Calculated properties

Task: estimate the DFT (PBEsol) result for the point defect $\mathrm{V_{In}}^{×}$ (site 1 of 6) in In$_6$PAs$_5$ (space group P3m1, No. 156) (36-atom cell, from the pure elements) (remark: doubtful: it includes the strain energy of another functional's geometry).
Answer: formation energy E$_f$ 3.31 eV

Q: What does vdW-DF-cx give for a (10$\bar{1}$0)-oriented surface of titanium molybdenum nitride TiMoN$_2$ (space group P$\bar{3}$m1, No. 164) (7.4 Å film)?
A: The DOS near E$_F$ (about ±0.2 eV) is 0.597 states/eV per atom.

Q: What does DFT (PBE) give for Y2AlGaO6 (space group R-3) (remark: doubtful: the cell is unstable against strain in DFT)?
A: The modulus of rigidity (Hill average) is 69.41 GPa, the E$_{Hill}$ is 183.6 GPa, the VRH Poisson's ratio is 0.323, the longitudinal sound velocity v$_l$ (polycrystalline) is 6.870 km s⁻¹, the speed of sound (shear waves, polycrystal) is 3.516 km s⁻¹ and the θ$_D$^el is 527.9 K.

Task: estimate the GW (G0W0@PBE) result for cubic STO (space group Pm$\bar{3}$m, No. 221).
Answer: computed E$_{gap}$ 3.39 eV
In experiments on it, the band gap is 3.25 eV (perovskite, indirect).

Task: estimate the DFT (PBEsol) result for CuAg$_2$TeS$_3$I (space group Cm, No. 8).
Answer: computed E$_{gap}$ 0.69 eV

Q: What does DFT (r2SCAN) give for the point defect $\mathrm{H_{i}}^{×}$ in indium gallium aluminum phosphide In$_4$GaAlP$_6$ (space group P1, No. 1) (36-atom cell, from the pure elements) (remark: doubtful: it includes the strain energy of another functional's geometry)?
A: The formation energy E$_f$ is 1.81 eV.

Task: estimate the DFT (r2SCAN) result for Ge substituting for Sb in InAlNSb (space group R3m) (1 in 7) (remark: doubtful).
Answer: DOS near E$_F$ (about ±0.4 eV) 0.202 states/eV per atom

Q: What does DFT (r2SCAN) give for an ordered Ta$_{0.5}$Nb$_{0.5}$C(11$\bar{2}$0) slab (space group R$\bar{3}$m, No. 166) (6.3 Å film) (remark: doubtful)?
A: The DOS near E$_F$ (about ±0.2 eV) is 0.410 states/eV per atom.

Task: estimate the DFT-LDA result for Ge$_5$Si$_2$C$_3$ (space group R3m, No. 160).
Answer: computed E$_{gap}$ 0.00 eV

Task: estimate the DFT (PBE) result for a (100)-oriented surface of yttrium lutetium vanadium oxide YLuV$_2$O$_8$ (space group I$\bar{4}$m2, No. 119) (7.1 Å film).
Answer: average nearest-neighbor distance 1.801 angstrom, separation of the film's two opposite outermost atomic planes 6.167 angstrom and separation of the closest pair of atoms 1.668 angstrom

Q: What does MACE-MPA-0 (machine-learned potential) give for a (100)-oriented surface of manganese nickel silicide Mn$_2$NiSi (space group I$\bar{4}$m2, No. 119) (5.4 Å film)?
A: The surface energy σ is 2.13 J m-2.

Task: estimate the SevenNet-l3i5 (machine-learned potential) result for RuRhO4 (space group P21/c).
Answer: B$_0$ 247 GPa